Simulation summary

| compound | symmetry | method | result |
|---|---|---|---|
| Ba4Pd3Si2P3 | No. 146 | DFT-r2SCAN | density 5.81 g/cm³; formation energy ΔEcp relative to the most competing phases 98 meV atom⁻¹; cohesive energy 4.25 eV atom⁻¹; total DOS at the Fermi energy 0.30 per eV per atom |
| ScHfAsS2 | No. 70 | DFT-HSE06 | density 5.50 g/cm³; formation energy ΔEcp relative to the most competing phases 116 meV atom⁻¹ |
| Na2Be3Al2F14 | No. 1 | r2SCAN+rVV10 | density 2.48 g/cm³; formation energy ΔEcp relative to the most competing phases 63 meV atom⁻¹; cohesive energy 5.14 eV atom⁻¹ |
| K2Mo4O13 | No. 168 | DFT-r2SCAN | density 3.99 g/cm³; formation energy ΔEcp relative to the most competing phases 29 meV atom⁻¹; cohesive energy 5.38 eV atom⁻¹ |